First-principles data

- rhombohedral ordered AlP0.75Sb0.25(11-20) slab (R3m), 8.0 Å thick film: PET-OMAD-S (machine-learned potential) surface energy γ 0.78 J/m^2
- ordered GeS0.5Se0.5, 2D slab: DFT (r2SCAN) ionization energy 4.41 eV
- monoclinic HfNbAl6 intermetallic (C2/m), Fe dopant on an Al site (Fe_Al) (next to 8 Al, 3 Hf and 1 Nb), 1 in every 18 substituted: DFT-PBE substitution energy 1.00 eV
- monoclinic ScGaTa2O8 (scandium gallium tantalum oxide) (Cm): DFT (LDA) (remark: doubtful: it includes the strain energy of another functional's geometry) formation energy from the elements -2.98 eV atom⁻¹
- tetragonal Mg2ZnO3 (magnesium zinc oxide) (I4/mmm): DFT-PBEsol theoretical smallest direct gap 3.345 eV
- trigonal Hf4TaS6Te4 (P-3m1), neutral interstitial Te (Te_i), periodic cell with 45 atoms: DFT (LDA) density of electronic states g(E) within roughly 0.4 eV on either side of the Fermi level 0.438 states/eV per atom
- trigonal ordered Mg0.5Zn0.5Se(11-20) slab (P3m1), 6.2 Å thick film: PBE+D3(BJ) (remark: doubtful: it includes the strain energy of another functional's geometry) surface energy γ 0.61 J/m^2
- monoclinic GaAlS3 (gallium aluminum sulfide) (C2/m), (100) slab, 15.1 Å thick film: DFT-PBEsol ionization energy 6.31 eV
- cubic CuPt3Al12 intermetallic (Im-3m): DFT (LDA) density of electronic states g(E) within roughly 0.4 eV on either side of the Fermi level 0.391 states/eV per atom
- Zr4S4Te3Se, 2D slab: hybrid DFT (HSE06) ionization energy 5.19 eV
- monoclinic Au2PTe3I2 (Pm): optB88-vdW (remark: doubtful: the cell and its end members may not have kept one structure) formation energy referenced to the Pmma phases of AuTe2I and AuP2I 7.630 meV per atom
- orthorhombic Li9Bi2Sb (lithium bismuth antimonide) (Immm), (001) slab, 21.0 Å thick film: optB88-vdW ionization energy 4.31 eV
- rhombohedral NiO (nickel oxide) (R-3m), Au dopant on a Ni site (Au_Ni), -3% biaxial strain in the (0001) plane, 1/14 doping: revPBE M_tot per cell 1 μ_B, highest spin moment of any atom 1.330 μ_B
- tetragonal CaLaAlO4 (calcium lanthanum aluminum oxide) (I4mm), (100) slab, 7.4 Å thick film: vdW-DF-C09 electron affinity χ 1.23 eV
- rhombohedral ordered AlAs0.25Sb0.75(11-20) slab (R3m), 10.7 Å thick film: hybrid DFT (HSE06) ionization energy 5.37 eV
- Ge5Si3C2 (R3m), (11-20) surface, 7.2 Å film: PBE+D3 WF 4.75 eV
- rhombohedral NaCrSSe (R3m): CHGNet 0.3.0 (machine-learned potential) atomic volume 19.7 Å^3/atom
- hexagonal Na6SbBi(11-20) slab (P-6m2), 8.1 Å thick film: DFT-PBE average distance from each atom to its closest neighbor 3.101 Å, vertical distance between the film's topmost and bottommost nuclei 5.513 Å, minimum interatomic distance 3.009 Å
- ZnAl2 (P-3m1), (10-10) surface, 9.7 Å film: PBE+D3 density of electronic states g(E) within roughly 0.2 eV on either side of the Fermi level 0.370 states/eV per atom
- Ga2AsSb (P3m1): DFT (r2SCAN) a-axis lattice constant 4.163 Å, c lattice constant 6.876 Å
- Al3B5N8 (Cm), neutral Al vacancy (site 1 of 3), 32-atom cell: DFT-PBEsol (remark: doubtful: the moment doesn't fit the electron count, so bands are partly filled on this k-mesh) theoretical largest Eg near the Fermi energy 2.578 eV, theoretical E_gap (HOMO-LUMO) 0.000 eV
- tetragonal ordered AlP0.5As0.5 (P-4m2), Ge dopant on a P site (Ge_P), 1 in every 8 substituted: LAK (remark: doubtful: it includes the strain energy of another functional's geometry) substitution energy 2.74 eV
- BiSbTe3, Pb dopant on a Bi site (Pb_Bi) in a sheet, 1 in every 4 substituted: DFT-PBE WF 5.03 eV
- tetragonal RuNiAl2 intermetallic (P4/mmm), (110) slab, 10.5 Å thick film: DFT-PBEsol average distance from each atom to its closest neighbor 2.487 Å, vertical distance between the film's topmost and bottommost nuclei 8.439 Å, minimum interatomic distance 2.414 Å